Calculated properties

half-Heusler InLiGe | r2SCAN meta-GGA | mean atomic volume 21.0 Å3/atom
PtOs<sub>15</sub>Si<sub>16</sub> in R3, rhombohedral | r2SCAN meta-GGA | mean atomic volume 13.5 Å3/atom
Sc<sub>3</sub>Cd<sub>2</sub>SbS<sub>8</sub> in R-3m, rhombohedral | HSE06 hybrid DFT | mean atomic volume 23.0 Å3/atom
NaC<sub>3</sub> in P-3m1, trigonal | r2SCAN+rVV10 | mean atomic volume 15.3 Å3/atom
Al<sub>2</sub>Cu<sub>2</sub>Te<sub>3</sub>Se in C2, monoclinic | r2SCAN+rVV10 | mean atomic volume 25.6 Å3/atom
vanadium dioxide fluoride in Cc, monoclinic | r2SCAN meta-GGA | mean atomic volume 12.1 Å3/atom
Bi3NbO7 in C2221 | r2SCANh | mean atomic volume 14.8 Å3/atom
La4YbSi3O13 in P63 | r2SCAN meta-GGA | mean atomic volume 13.8 Å3/atom